Formula; System; Method; Remark; Result
H-transfer step from adsorbed CHC to the Mo(111) surface, CHC* → C2* + H*; -; optB88-vdW//rev-vdW-DF2; not checked against measurements; reaction energy relative to isolated adsorbed species, without coadsorbate interactions -0.32 eV
the reaction CCHCH2CCCHCHC* → CCH2CHC* + CCHCHC* on Ru(0001); -; optB88-vdW//rev-vdW-DF2; not checked against measurements; reaction energy relative to isolated adsorbed species, without coadsorbate interactions -0.45 eV
Ir(hfac)(CO)* dissociation to Ir(CO)* + hfac* on the (211) facet of iridium; hfac: hexafluoroacetylacetonate; optB88-vdW//rev-vdW-DF2; this method puts whole depositions too far uphill; reaction energy relative to isolated adsorbed species, without coadsorbate interactions -0.35 eV
Si(001)-(2×1):H with non-rebonded SB steps; reaction SiHSiH3(g) + H* → SiH2(SiH3)* (insertion in a surface bond) at a surface Si atom at a step's edge, periodic surface cell, 4.73 nm²; HSE06-D3(BJ)//r2SCAN+rVV10; "not checked against measurements; a structure isn't fully relaxed"; reaction energy with the separated reactants as the zero of energy, to the product -2.73 eV
amorphous SiO2 with 4.1 OH per nm²; "reaction [C4H9O3P]H* + MoF6 → [C4H9O3P]MoF5* + HF at a full inhibitor layer of butylphosphonic acid (bound by BuPO3H2 + OH* → PC4H10O3* + H2O; 3.4 per nm²), less one molecule per cell,, 1.45 nm² cell"; optB88-vdW//r2SCAN+rVV10; "not checked against measurements; one patch of a glass that a learned potential made; the separated products may be too high; the slab has a lower form"; ΔE, separated reactants → separated products 0.10 eV